compound  symmetry  case  method  remark  result
Ba2ZrPbO6  P4/mmm  -1.2% isotropic strain within the (001) plane  rSCAN  -  conduction-band effective mass 0.23 m0
In3NPAs  P3m1  -  MACE-MPA-0 (machine-learned potential)  -  volume 23.7 Å3/atom
Pb4SeTe3  R-3m  -1.5% uniaxial strain along [11-20]  PBE  -  volume 33.7 Å3/atom
Ni2TeCS2  P21  -  PET-OMat-S (machine-learned potential)  -  arithmetic mean of the Voigt and Reuss shear moduli 31.23 GPa; modulus of elasticity (Hill average) 82.40 GPa
HfZrGe2O8  C222  -  PBE  -  ρ 5.906 g/cm3; ⟨d_NN⟩ 1.951 angstrom; unit-cell edge length a 5.452 angstrom; cell length b 10.27 angstrom; cell parameter along the c axis 5.453 angstrom; average distance from the Ge site to its 6 nearest neighbors 1.949 angstrom
FePt3Pd2  Pmmm  -  PBE  -  total magnetic moment per atom 0.66 μB/atom
ordered ZnS0.5Se0.5  P-4m2  -  MACE-MPA-0 (machine-learned potential)  -  compression modulus 62 GPa
B4AsSb3  Cm  under 0.5 GPa  r2SCAN  -  volume 16.9 Å3/atom
ordered Mg0.25Zn0.75O  Amm2  ε_[010] = -1.2%, uniaxial  PET-MAD-S 1.6+D3(BJ) (machine-learned potential)  -  volume 11.6 Å3/atom
ordered In0.75Al0.25N  Pm  -  revPBE  doubtful: it includes the strain energy of another functional's geometry  ΔE_f -0.07 eV per atom
TiFeI6  R3  -  LDA  -  volume 31.1 Å3/atom
Ti4Ir5Ni  P4/mmm  -  RPBE  doubtful  total magnetic moment per atom 0.02 μB/atom
PtPdSi  F-43m  on the lattice of PtCoSi  PBEsol  -  compression modulus 354 GPa
Pb2CGe  P-4m2  -  r2SCAN  without LO-TO splitting  top zone-centre optical mode 431 cm^-1
Ir2Si  P63/mmc  at 5 GPa  r2SCAN  -  volume 13.4 Å3/atom
CdTiH3F3  Pmmm  ε_[010] = +2.4%, uniaxial  SevenNet-0 (machine-learned potential)  -  strain energy 4.761 meV per atom; σ_uniaxial (tensile > 0) 3.423 GPa
AsSbS3  -  nanosheet  PBEsol  -  ΔE_f -0.17 eV per atom
MgSn3O4  -  nanosheet  r2SCAN  -  calculated bandgap 3.04 eV
HfSi3C3Sn  R3m  -  vdW-DF-cx  -  average DOS within approximately ±0.2 eV of the Fermi level 0.292 states/eV per atom
ordered Zn0.5Hg0.5S0.5Se0.5  R3m  -1% isotropic strain within the (0001) plane  PET-OMAD-S+D3(BJ) (machine-learned potential)  -  strain energy 1.498 meV per atom; mean biaxial stress (tension positive) -1.056 GPa
InBN2  P3m1  -  PBEsol  -  lowest zone-center optical phonon frequency (negative if imaginary) 175.6 cm^-1
Zn3Pt3Si2  Pmmm  -  LDA  -  ΔE_f -0.40 eV per atom
InSn  Cmme  -4.5% isotropic strain within the (100) plane  r2SCAN  doubtful: the k-mesh, or the interpolation on it, may be too coarse  average DOS within approximately ±0.2 eV of the Fermi level 0.531 states/eV per atom; average electron speed at the Fermi level 9.881 10⁵ m/s
CoCuIr4O8  F-43m  -  MACE-MPA-0 (machine-learned potential)  -  arithmetic mean of the Voigt and Reuss shear moduli 3.94 GPa; modulus of elasticity (Hill average) 11.71 GPa; elastic constant C11 148.3 GPa; elastic constant C12 144.8 GPa; elastic constant C44 6.69 GPa; Hill-averaged Poisson ratio 0.487